Calculated properties

Compound	Symmetry	System	Functional	Remark	Formation energy from the elements [eV/atom]
NbMo3S4Se4	Cm	2D form, 1 ML	BEEF-vdW	doubtful: it includes the strain energy of another functional's geometry	-0.76
Ba3CaO4	Pm-3m	-	DFT-HSE06	-	-2.54
intermetallic Co4Ni2Cu	P3m1	-	DFT-HSE06	doubtful: it includes the strain energy of another functional's geometry	0.01
Ca3MgGe8O20	Pm	-	DFT-r2SCAN	-	-2.27
intermetallic Zr2Pt2GaBi	I-42d	-	DFT-HSE06	doubtful: it includes the strain energy of another functional's geometry	-1.08
LiZrRhPb	F-43m	-	PET-OMat-S (machine-learned potential)	-	-0.51
zinc mercury sulfide (Zn3HgS4)	P63mc	-	vdW-DF2	doubtful: it includes the strain energy of another functional's geometry	-0.67
indium aluminum antimonide (InAlSb2)	P-4m2	-	DFT-PBEsol	-	-0.09
intermetallic RuIr2Co2	P-3m1	-	DFT (LDA)	doubtful: it includes the strain energy of another functional's geometry	0.05
MgHfO3 (magnesium hafnate)	R-3	-	SCAN	-	-3.54
titanium copper germanide (Ti3Cu4Ge2)	P-62m	-	r2SCAN+rVV10	doubtful: it includes the strain energy of another functional's geometry	-0.40
CoPTe	P21/c	-	r2SCAN+rVV10	-	-0.32